Calculated properties

DFT-PBEsol gives Pb5C3Ge2 (I-4m2) a lowest ω_opt(Γ) (< 0 if imaginary) of 16.73 cm^-1.
DFT-PBEsol predicts that scheelite-type O4ScV (I4_1/a, no. 88) has a lowest ω_opt(Γ) (< 0 if imaginary) of 173.7 cm^-1, an average lattice thermal conductivity at room temperature of 4.654 W m-1 K-1, a lattice contribution to the thermal conductivity normal to the c axis at room temperature of 5.167 W m-1 K-1, a κ_L,c(300 K) of 3.629 W m-1 K-1 and an orientation-averaged phonon thermal conductivity at room temperature for isotopically pure material of 4.656 W m-1 K-1.
DFT (r2SCAN) gives BrInO4P2 (P4/mmm, no. 123) a lowest ω_opt(Γ) (< 0 if imaginary) of -461.7 cm^-1.
PET-MAD-S 1.6 (machine-learned potential) predicts that Mg5Te6Zn (P-31m, no. 162) has a lowest ω_opt(Γ) (< 0 if imaginary) of 48.64 cm^-1.
DFT (r2SCAN) gives Li2GeSe3 (Imm2) a lowest ω_opt(Γ) (< 0 if imaginary) of 51.08 cm^-1.
SevenNet-l3i5 (machine-learned potential) predicts that Cd5Pt (Cmmm, no. 65) has a lowest ω_opt(Γ) (< 0 if imaginary) of 51.60 cm^-1.
DFT (r2SCAN) gives HfSnGe2O8 (P2/m) a lowest ω_opt(Γ) (< 0 if imaginary) of 106.0 cm^-1, an average lattice thermal conductivity at room temperature of 19.55 W m-1 K-1 and an orientation-averaged phonon thermal conductivity at room temperature for isotopically pure material of 19.89 W m-1 K-1.
DFT (r2SCAN) predicts that AgCsF4Rb2 (Imm2, no. 44) has a lowest ω_opt(Γ) (< 0 if imaginary) of 31.09 cm^-1, a relative permittivity ε_r (electronic contribution, averaged over directions) of 2.370 and an isotropically averaged refractive index n(λ → ∞) of 1.539.
DFT-PBEsol predicts that Au3Sc4Tl (R-3m, no. 166) (at 3 GPa) has a lowest ω_opt(Γ) (< 0 if imaginary) of 29.87 cm^-1.
DFT (r2SCAN) gives cubic inverse perovskite Ca3GeO (+1.5% uniaxial strain along [001], other dimensions held) a lowest ω_opt(Γ) (< 0 if imaginary) of 88.21 cm^-1.
DFT-PBEsol predicts that CdMgSe2 (Pmc2_1, no. 26) has a lowest ω_opt(Γ) (< 0 if imaginary) of 33.63 cm^-1.
DFT-PBEsol predicts that AuLaSb (P6_3mc, no. 186) has a lowest ω_opt(Γ) (< 0 if imaginary) of 18.23 cm^-1.
DFT (r2SCAN) gives β-BMn (+2% biaxial strain in the (100) plane, other dimensions held) a lowest ω_opt(Γ) (< 0 if imaginary) of 236.9 cm^-1.
DFT (LDA) predicts that VAu (Pmma) has a lowest ω_opt(Γ) (< 0 if imaginary) of 80.27 cm^-1.
hybrid DFT (HSE06) gives Au2CsF3 (Immm, no. 71) (on the lattice of CsAg2F3) a lowest ω_opt(Γ) (< 0 if imaginary) of -74.79 cm^-1.
rVV10 predicts that PtSeTe (P-3m1, no. 164) has a lowest ω_opt(Γ) (< 0 if imaginary) of 34.35 cm^-1.
hybrid DFT (HSE06) gives Al3InZn (Cm, no. 8) a lowest ω_opt(Γ) (< 0 if imaginary) of 67.39 cm^-1.
PET-OMat-S (machine-learned potential) gives LiPt5 (P4/mmm, no. 123) a lowest ω_opt(Γ) (< 0 if imaginary) of 41.47 cm^-1.
HISS predicts that BCaRu2Zn2 (P4/mmm, no. 123) has a lowest ω_opt(Γ) (< 0 if imaginary) of 118.4 cm^-1.
DFT-PBEsol gives Nb3W2Mo (P2/m) (+1.5% uniaxial strain along [001]) a lowest ω_opt(Γ) (< 0 if imaginary) of 106.2 cm^-1.
hybrid DFT (HSE06) predicts that BRh6Zr2 (Fm-3m, no. 225) has a lowest ω_opt(Γ) (< 0 if imaginary) of 123.0 cm^-1.
DFT (LDA) gives Cu3Au-type HfPt3 (-0.75% biaxial strain in the (001) plane) a lowest ω_opt(Γ) (< 0 if imaginary) of 118.7 cm^-1.
HISS predicts that PbTi (Cmcm, no. 63) has a lowest ω_opt(Γ) (< 0 if imaginary) of -39.41 cm^-1.
DFT (r2SCAN) predicts that AsTe2 (C2/m, no. 12) has a lowest ω_opt(Γ) (< 0 if imaginary) of 30.05 cm^-1.